Simulation summary

Task: estimate the r²SCAN result for the (041) surface plane of Ga5Au3Dy2 (Cmc2_1).
Answer: γ_surf 1.14 J m⁻²

Q: What does r²SCAN give for the (110) surface plane of Ti2ThO6 (C2/c)?
A: The γ_surf is 0.92 J m⁻².